First-principles data

r²SCAN predicts that Cl-doped MgZnO₂ (Pmc2₁) with 1.56% of the O sites replaced by Cl (6.6×10²⁰ cm⁻³) (ordered alloy, periodic array of neutral dopants, site beside 2 Mg and 2 Zn, at the undoped r2SCAN lattice, site symmetry m, no spin-orbit coupling) (remark: the same calculation in HSE06 missed its lab check; another form is close in energy, and other methods may prefer it) has an optical effective mass along a (undoped host with as many electrons in rigid bands) of 0.429 m_e, an optical effective mass along b (undoped host with as many electrons in rigid bands) of 0.448 m_e and an optical effective mass along c (undoped host with as many electrons in rigid bands) of 0.439 m_e.